Computed values

Task: estimate the DFT-r2SCAN result for monoclinic ordered Rb0.5K0.5TlBrCl (P2/m).
Answer: highest Γ-point phonon frequency of the simulation cell 131.4 cm^-1 and energy relative to the composition-weighted average of RbKTl2Cl4 and RbKTl2Br4 in their P2/m forms 11.35 meV atom⁻¹

Task: estimate the MACE-MPA-0 (machine-learned potential) result for orthorhombic Ca2GaPdRh (Imm2).
Answer: lowest zone-centre optic mode frequency (negative when imaginary) 88.05 cm^-1

Task: estimate the DFT-PBEsol result for trigonal diiron silicide (P-3m1) ((0001) in-plane biaxial strain of +1%).
Answer: lowest zone-centre optic mode frequency (negative when imaginary) 216.6 cm^-1

Q: What does DFT (LDA) give for trigonal C2N3Ta4V (P3m1)?
A: The formation energy from the elements is -1.03 eV per atom.

Task: estimate the r²SCAN+rVV10 result for Al7NP6 (I-4m2).
Answer: direction-averaged hole mass m_h (harmonic mean) 0.395 m_e

Q: What does vdW-DF2 give for TaPt8 (I4/mmm) (+1.6% uniaxial strain along [100])?
A: The V/N is 17.4 Å³/atom.

Task: estimate the DFT-PBEsol result for α-copper indium diselenide (P = 2 GPa).
Answer: lowest zone-centre optic mode frequency (negative when imaginary) 52.04 cm^-1, average lattice thermal conductivity at 300 K 7.472 W m⁻¹ K⁻¹, lattice thermal conductivity perpendicular to the c axis at 300 K 7.485 W m⁻¹ K⁻¹, lattice thermal conductivity in the c direction at 300 K 7.447 W m⁻¹ K⁻¹ and average lattice thermal conductivity of the isotopically pure crystal at 300 K 7.557 W m⁻¹ K⁻¹
Measurements on CuInSe2 (I-42d) at ambient pressure find a thermal conductivity of 3.7 W/(m K) (298 K). Measurements on CuInSe2 (chalcopyrite, I-42d) at ambient pressure find a thermal conductivity of 3.7 W/(m K) (300 K).

Task: estimate the MACE-MPA-0 (machine-learned potential) result for rhombohedral Hf2SSb (R3m).
Answer: V/N 20.2 Å³/atom

Task: estimate the DFT-HSE06 result for SrH4O2Br2 (C2/m).
Answer: compression modulus 10 GPa

Q: What does TASK give for monoclinic N6PTaZn4 (Cm) (fixed Zn4AsPN6 cell)?
A: The calculated electronic band gap is 3.32 eV.

Q: What does DFT-PBEsol give for tetragonal CuScZr4 (P4/mmm)?
A: The formation energy from the elements is -0.05 eV per atom.

Q: What does GW (G0W0@HSE06) give for alpha-tin monosulfide ((100) in-plane biaxial strain of +1%) (remark: doubtful: the result may owe much to the strain of another method's geometry)?
A: The calculated electronic band gap is 1.59 eV.
Experimentally, unstrained SnS (Pnma) has a band gap of 1.1 eV.

Q: What does PET-OMAD-S (machine-learned potential) give for monoclinic ordered ScAl0.25Ga0.75 (Cm) (P = 20 GPa)?
A: The lowest zone-centre optic mode frequency (negative when imaginary) is 55.83 cm^-1.

Task: estimate the DFT-r2SCAN result for rhombohedral AgCl3Mg (R-3) ((0001) in-plane biaxial strain of +3%) (remark: doubtful: two programs disagree under PBEsol).
Answer: strain component in the direction normal to (0001) -3.813 %

Q: What does PET-MAD-S 1.6 (machine-learned potential) give for MgTaPt6 (Cmmm)?
A: The formation energy from the elements is -0.67 eV per atom.

Q: What does PBEsol+D3(BJ)-ATM give for tetragonal Al2Te5 (I4/m)?
A: The V/N is 28.4 Å³/atom.

Task: estimate the DFT-PBEsol result for SrZnGaN (P4/nmm).
Answer: V/N 17.8 Å³/atom

Task: estimate the rVV10 result for Th3Se3H3IBr2 (Cm) (remark: without LO-TO splitting).
Answer: highest phonon wavenumber at q = 0 (without LO–TO splitting) 1080 cm^-1

Task: estimate the GFN1-xTB (tight binding) result for hexagonal ordered Ge0.5Si0.5C (P-6m2) (+1% strain applied along the [1-100] axis) (remark: doubtful: it relaxed to a cell whose proportions differ from the given one's by over 8%).
Answer: V/N 18.3 Å³/atom

Q: What does DFT-PBEsol give for tetragonal Al3AuRu2 (P4/mmm) (fixed Ru2CuAl3 cell)?
A: The density of states N(E) averaged over approximately E_F ± 0.2 eV is 0.232 states/eV per atom, the Drude plasma energy ħω_p averaged over directions is 5.472 eV, the ħω_p,ab is 5.934 eV, the Drude plasma frequency for light polarized along c is 4.403 eV, the direction-averaged ρλ is 13.93 10⁻¹⁶ Ω m² and the bulk resistivity × MFP, basal plane is 11.70 10⁻¹⁶ Ω m².

Task: estimate the r²SCAN+D3(BJ)-ATM result for monoclinic lanthanum hafnate (C2/m).
Answer: highest Γ-point phonon frequency of the simulation cell 801.9 cm^-1

Q: What does DFT-r2SCAN give for CsNa5Bi2 (P3m1)?
A: The cell parameter a is 5.467 Å, the cell parameter along the c axis is 11.56 Å, the crystallographic density D_x is 3.694 g/cm^3 and the average nearest-neighbor distance is 3.256 Å.

Q: What does DFT-PBEsol give for rhombohedral ordered Cs0.75K0.25HS (R3m)?
A: The stiffness matrix element C33 is 11.31 GPa, the stiffness matrix element C44 is 8.03 GPa, the highest Γ-point phonon frequency of the simulation cell is 2572 cm^-1, the energy relative to the composition-weighted average of KHS and CsHS in their R3m forms is 14.46 meV atom⁻¹, the Poisson's ratio ν_H in the Hill approximation is 0.372 and the longitudinal wave speed c_L in a polycrystal is 2.427 km s⁻¹.

Q: What does DFT-r2SCAN give for tetragonal Ba2OPo (P4/nmm)?
A: The lowest zone-centre optic mode frequency (negative when imaginary) is 31.50 cm^-1, the mean high-frequency relative permittivity is 5.311, the isotropically averaged refractive index n(λ → ∞) is 2.304 and the Δn (n_e − n_o) is -0.102.